Simulation summary

We ran harmonic transition-state theory on optB88-vdW//rev-vdW-DF2 on H2O* + Cl* → HCl* + OH* on the Si-terminated HfSi(210) surface (b < c < a) (remark: the same calculation in rev-vdW-DF2 missed its lab check on barriers; freeing the products takes more than this barrier; no saddle was found on the path; a reactant or product has no intact minimum) and found that its lg(kf/s⁻¹) at 200 °C, site-normalised, unit coverages is 3.1, its lg(kf/s⁻¹) at 300 °C, site-normalised, unit coverages is 5.1 and its lg(kf/s⁻¹) at 400 °C, site-normalised, unit coverages is 6.5.
We ran harmonic transition-state theory on r2SCAN+rVV10//rev-vdW-DF2 on the reaction Ir(CH2CHCHCH2)(Cp)* → Ir(CH2CHCCH2)(Cp)* + H* on Ir(211) precovered with 5.5 H per nm² (slab area 1.82 × 10⁻¹⁴ cm² per cell) (remark: the same calculation in rev-vdW-DF2 missed its lab check on clean surfaces' barriers; may be too fast, as any rise to the separated fragments isn't counted) and found that its log10 of the rate constant of the forward reaction in s⁻¹ at 200 °C is 5.7, its log10 of the rate constant of the forward reaction in s⁻¹ at 300 °C is 7.0, its log10 of the rate constant of the forward reaction in s⁻¹ at 400 °C is 7.9 and its log10 of the reactive sticking probability at 300 °C, assuming no blocking by the layer is 0.0.
When the reaction AlH(N(CH3)2)* → AlH* + N(CH3)2* on Al-terminated NiAl(100) is calculated with harmonic transition-state theory on rev-vdW-DF2 (remark: this method missed its lab check on barriers), the log10 of the rate constant of the forward reaction in s⁻¹ at 200 °C is 6.2, the log10 of the rate constant of the forward reaction in s⁻¹ at 300 °C is 7.5, the log10 of the rate constant of the forward reaction in s⁻¹ at 400 °C is 8.4 and the lg(k_rev/s⁻¹) at 300 °C, site-normalised, unit coverages is 4.4.
When the reaction Al(CH3CH(CH2)CH3)Cl2* → Al(CH3CH(CH2)CH3)Cl* + Cl* on Al-terminated D023-ZrAl3(110) is calculated with harmonic transition-state theory on rev-vdW-DF2 (remark: this method missed its lab check on barriers), the log10 of the rate constant of the forward reaction in s⁻¹ at 200 °C is 11.6, the log10 of the rate constant of the forward reaction in s⁻¹ at 300 °C is 11.8, the log10 of the rate constant of the forward reaction in s⁻¹ at 400 °C is 12.0, the lg(k_rev/s⁻¹) at 300 °C, site-normalised, unit coverages is 11.2 and the log10 of the reactive uptake coefficient per gas-surface collision at T = 300 °C is 0.0.
We ran harmonic transition-state theory on rev-vdW-DF2 on the elementary step SiCl2* → SiCl* + Cl* on the Si termination of Mo3Si(110) at 11.8 nm⁻² O precoverage (slab area 1.35 × 10⁻¹⁴ cm² per cell) (remark: this method missed its lab check on clean surfaces' barriers; the surface itself rearranges; the layer rearranges into a higher form than its reference, and a lower one may exist; the layer has a lower arrangement that the search missed; the saddle has no imaginary mode on a rigid slab) and found that its log10 of the rate constant of the forward reaction in s⁻¹ at 200 °C is 7.3, its log10 of the rate constant of the forward reaction in s⁻¹ at 300 °C is 8.1 and its log10 of the rate constant of the forward reaction in s⁻¹ at 400 °C is 8.7.
When the reaction Ti(N(CH3)2)4* → Ti(N(CH3)2)3* + N(CH3)2* on Si/Ti-terminated C54-TiSi2(131) (axes a < b < c) is calculated with harmonic transition-state theory on RPBE//rev-vdW-DF2 (remark: no saddle, as the path falls straight to the products; the reactant is unbound in this method, so this means little), the log10 of the rate constant of the forward reaction in s⁻¹ at 200 °C is 13.0, the log10 of the rate constant of the forward reaction in s⁻¹ at 300 °C is 13.1 and the log10 of the rate constant of the forward reaction in s⁻¹ at 400 °C is 13.1.
When N2H4* → 2 NH2* on acac-precovered Ru(10-15) (1.8 acac/nm²) (1.69 nm² cell, acac: acetylacetonate) is calculated with harmonic transition-state theory on r2SCAN+rVV10//rev-vdW-DF2 (remark: the same calculation in rev-vdW-DF2 missed its lab check on clean surfaces' barriers), the log10 of the rate constant of the forward reaction in s⁻¹ at 200 °C is 8.5, the log10 of the rate constant of the forward reaction in s⁻¹ at 300 °C is 9.4, the log10 of the rate constant of the forward reaction in s⁻¹ at 400 °C is 10.0 and the lg(k_rev/s⁻¹) at 300 °C, site-normalised, unit coverages is -11.9.
We ran harmonic transition-state theory on rev-vdW-DF2 on the reaction MoOCl3* → MoOCl2* + Cl* on Mo(110) precovered with 14.3 Zn per nm² (1.12 nm² cell) (remark: this method missed its lab check on clean surfaces' barriers; may be too fast, as any rise to the separated fragments isn't counted) and found that its log10 of the rate constant of the forward reaction in s⁻¹ at 200 °C is 10.4, its log10 of the rate constant of the forward reaction in s⁻¹ at 300 °C is 10.8, its log10 of the rate constant of the forward reaction in s⁻¹ at 400 °C is 11.1 and its log10 of the reactive uptake coefficient per gas-surface collision at T = 300 °C is 0.0.
We ran harmonic transition-state theory on RPBE//rev-vdW-DF2 on the reaction cyclo[C(CH2CH3)(SiH)CHCHCHCH]* → (EtCp)* + SiH* on Co/Si-terminated CoSi2(110) and found that its log10 of the rate constant of the forward reaction in s⁻¹ at 200 °C is 7.3, its log10 of the rate constant of the forward reaction in s⁻¹ at 300 °C is 8.5, its log10 of the rate constant of the forward reaction in s⁻¹ at 400 °C is 9.3 and its lg(k_rev/s⁻¹) at 300 °C, site-normalised, unit coverages is 2.1.
We ran harmonic transition-state theory on r2SCAN+rVV10//rev-vdW-DF2 on the H-elimination step cyclo[CCHCH2CH2CHCHCH2CH]* → cyclo[CCH2CH2CHCCHCH2CH]* + H* on an Pt(111) slab (remark: the same calculation in rev-vdW-DF2 missed its lab check on barriers) and found that its log10 of the rate constant of the forward reaction in s⁻¹ at 200 °C is 9.2, its log10 of the rate constant of the forward reaction in s⁻¹ at 300 °C is 9.8, its log10 of the rate constant of the forward reaction in s⁻¹ at 400 °C is 10.2 and its lg(k_rev/s⁻¹) at 300 °C, site-normalised, unit coverages is 5.6.
We ran harmonic transition-state theory on optB88-vdW//rev-vdW-DF2 on the reaction Ta((CH3)3CN)(HN(CH3)2)(NH2)* → Ta((CH3)3CN)(NH2)* + HN(CH3)2* on N-terminated ε-TaN(10-11) (remark: the same calculation in rev-vdW-DF2 missed its lab check on barriers; the saddle is mainly another motion than the bond's breaking) and found that its log10 of the rate constant of the forward reaction in s⁻¹ at 200 °C is -0.9, its log10 of the rate constant of the forward reaction in s⁻¹ at 300 °C is 1.8, its log10 of the rate constant of the forward reaction in s⁻¹ at 400 °C is 3.6 and its lg(k_rev/s⁻¹) at 300 °C, site-normalised, unit coverages is -2.9.
We ran harmonic transition-state theory on RPBE//rev-vdW-DF2 on the reaction iPr-amd* → CH3CH(CH3)NCCH3* + CH3CH(CH3)N* on Al-terminated Ni2Al3(10-11) (iPr-amd: N,N'-diisopropylacetamidinate) and found that its log10 of the rate constant of the forward reaction in s⁻¹ at 200 °C is 3.4, its log10 of the rate constant of the forward reaction in s⁻¹ at 300 °C is 5.0, its log10 of the rate constant of the forward reaction in s⁻¹ at 400 °C is 6.1 and its lg(k_rev/s⁻¹) at 300 °C, site-normalised, unit coverages is 0.6.
We ran harmonic transition-state theory on optB88-vdW//rev-vdW-DF2 on the reaction WOF4* → WF4* + O* on Si-terminated tetragonal WSi2(112) precovered with 7.2 H per nm² (1.24 nm² cell) (remark: the same calculation in rev-vdW-DF2 missed its lab check on clean surfaces' barriers; DFT didn't follow the whole path; may be too fast, as any rise to the separated fragments isn't counted) and found that its log10 of the rate constant of the forward reaction in s⁻¹ at 200 °C is -1.7, its log10 of the rate constant of the forward reaction in s⁻¹ at 300 °C is 0.5, its log10 of the rate constant of the forward reaction in s⁻¹ at 400 °C is 2.1 and its log10 of the reactive sticking probability at 300 °C, assuming no blocking by the layer is -10.8.
When the reaction RhCp(CO)2* → Rh(CO)2* + (Cp)* on Rh(211) precovered with 7.9 NH per nm² (slab area 1.78 × 10⁻¹⁴ cm² per cell) is calculated with harmonic transition-state theory on optB88-vdW//rev-vdW-DF2 (remark: the same calculation in rev-vdW-DF2 missed its lab check on clean surfaces' barriers; an adsorbate's ring lies on the surface, and has nearly left its metal; may be too fast, as any rise to the separated fragments isn't counted), the log10 of the rate constant of the forward reaction in s⁻¹ at 200 °C is 3.2, the log10 of the rate constant of the forward reaction in s⁻¹ at 300 °C is 4.9 and the log10 of the rate constant of the forward reaction in s⁻¹ at 400 °C is 6.1.
We ran harmonic transition-state theory on RPBE//rev-vdW-DF2 on Ta(CH3)3Cl2(ads) → Ta(CH3)3Cl(ads) + Cl(ads) on Si-terminated TaSi2(10-12), CH3-precovered at 6.5 nm⁻² (slab area 1.53 × 10⁻¹⁴ cm² per cell) (remark: the surface itself rearranges; the saddle has no imaginary mode on a rigid slab; the layer rearranges into a higher form than its reference, and a lower one may exist; may be too fast, as any rise to the separated fragments isn't counted; the reactant is unbound in this method, so this means little) and found that its log10 of the rate constant of the forward reaction in s⁻¹ at 200 °C is -36.3, its log10 of the rate constant of the forward reaction in s⁻¹ at 300 °C is -28.6 and its log10 of the rate constant of the forward reaction in s⁻¹ at 400 °C is -23.2.
We ran harmonic transition-state theory on r2SCAN+rVV10//rev-vdW-DF2 on the surface reaction Hf(NH3)F2(ads) → Hf(NH2)(HF)F(ads) on HfN(100) with Hf/N termination (remark: the same calculation in rev-vdW-DF2 missed its lab check on barriers; the path's real top is probably higher; probably too high; only an estimate, as no saddle converged) and found that its log10 of the rate constant of the forward reaction in s⁻¹ at 200 °C is -13.5, its log10 of the rate constant of the forward reaction in s⁻¹ at 300 °C is -8.7, its log10 of the rate constant of the forward reaction in s⁻¹ at 400 °C is -5.3 and its log10(k_rev/s⁻¹) at 300 °C is 4.5.